DFT results

Compound & Symmetry & Case & Functional & Remark & Result \\
\hline
amorphous Al2O3 with 7.2 OH per 100 Å² of surface & - & reaction [C4H9O3P]H* + MoF6 → [C4H9O3P]MoF5* + HF at a full inhibitor layer of butylphosphonic acid (bound by BuPO3H2 + OH* → PC4H10O3* + H2O; 5.4 per nm²), in-plane cell area 1.11 nm² & r2SCAN+rVV10 & one patch of a glass that a learned potential made; the reference layer relaxed to a lower form; the slab has a lower form & d(H–F) of the reacting pair at the TS 1.12 angstrom; d(Mo–O) of the reacting pair at the TS 2.07 angstrom; d(O–H) of the reacting pair at the TS 1.25 angstrom; d(Mo–F) of the reacting pair at the TS 2.16 angstrom \\
amorphous 1:3:6 indium-gallium-zinc oxide & - & Zn atom (bonded to 4 O at 1.95 to 2.03 Å), pristine, quenched model 3 & LAK on r2SCAN geometries & such values missed their lab check; a learned potential made the glass & ⁶⁷Zn quadrupole coupling C_Q (eQV_zz/h) 16.0 MHz \\
amorphous InGaZnO4 & - & In atom (bonded to 6 O; 3.43 Å from the defect) at interstitial H (charge -1; as H on metal; nearest metals Zn at 1.7 Å, Ga at 1.9 Å, In at 3.0 Å, In at 3.3 Å and Zn at 3.4 Å) & r2SCAN meta-GGA & such values missed their lab check, which had only other elements; a learned potential made the glass; usually not the lowest form at this charge & ¹¹⁵In quadrupolar coupling constant C_Q 184 MHz; EFG asymmetry parameter η 0.76 \\
bare CoSi2(111) slab whose topmost trilayer is Si–Co–Si & - & O atom (bonded to O, and to Si of the surface; one of 2 alike) of intact adsorbed O2, adsorbed at an areal density of 0.91/nm² & r2SCAN+rVV10 & at best metastable, as a reacted form is lower; a bond of the surface opens & oxygen–oxygen bond length 1.50 angstrom; O(adsorbate)-Si(surface) bond distance 1.69 angstrom; height h above the top non-H atom of the adsorbate-free slab 2.1 angstrom \\
ZrCo3B2 & P6/mmm & - & r2SCAN meta-GGA & not checked against measurements; the phonons aren't converged; the lattice has imaginary phonons at 295 K in one or more functionals & ρλ along the a axis at constant λ 22.8 ×10⁻¹⁶ Ω m²; (ρ₀λ)_c, constant mean free path 5.04 ×10⁻¹⁶ Ω m²; (ρ₀λ)_avg, average over transport directions, constant mean free path 10.5 ×10⁻¹⁶ Ω m² \\
Si(SiH3)3 + SiH3⁺ product channel in the gas-phase dissociation of Si5H12⁺ & - & - & ωB97M-V//ωB97X-D3(BJ) & not checked against measurements & 0 K dissociation energy 2.34 eV \\
5-fold site on the ScF3(100) surface & - & ligand transfer F* + SiCl2(CH3)2 → Cl* + SiFCl(CH3)2, which hands Cl to a top Sc atom (originally bonded to 5 F), 1.62 nm² slab cell & r2SCAN+rVV10 & - & chlorine-scandium distance in the transition-state geometry, for the bond that forms 2.53 angstrom; silicon-fluorine distance in the transition-state geometry, for the bond that forms 2.04 angstrom; Si-Cl separation at the saddle point (bond broken in the reaction) 2.42 angstrom; lower bound on the imaginary-mode wavenumber of the transition state 117 cm-1 \\
initially clean TiN(100) after adsorption of 16.8 H atoms per nm² & - & removal of one surface atom as NH3(g), 0.71 nm² slab cell & RPBE//r2SCAN+rVV10 & not checked against measurements; a rebuilt layer, which a real surface needn't reach; an upper bound & ΔE_removal at the most favorable site found, with any ligands drawn from the surface 0.85 eV \\
ordered Hf0.5Zr0.5O2 & #65 & substitutional Y on the Zr site (Y_Zr) & HSE06 hybrid DFT & - & Y–O nearest-neighbour bond length for charge +1 2.11 angstrom; off-center displacement of Y (charge state +1) 0.38 angstrom; Y–O nearest-neighbour bond length for charge -1 2.21 angstrom; off-center displacement of Y (charge state -1) 0.01 angstrom \\
gaseous SiF(OH)3 & - & name: fluorotrihydroxysilane & ωB97M-V without VV10//ωB97X-D3(BJ) & - & magnitude of the dipole moment 2.07 D \\
electron-attachment-induced fragmentation of vapor-phase IrH3 into IrH2⁻ and neutral H & - & - & B2GP-PLYP-D3(BJ)//ωB97X-D3(BJ) & not checked against measurements; a ground state's spin is unsure & thermochemical threshold Eth(0 K) 2.11 eV \\
amorphous In-Ga-Zn oxide (In:Ga:Zn = 1:4:1) & - & O atom (neighbours Ga at 1.85 Å (which has 4 O), Ga at 1.86 Å (4 O), Ga at 1.97 Å (5 O)), defect-free, quenched sample 2 & HSE06 ΔSCF on r2SCAN geometries & not checked against measurements; a learned potential made the glass & O 1s core-level binding energy shift relative to the O average in the defect-free film 0.19 eV \\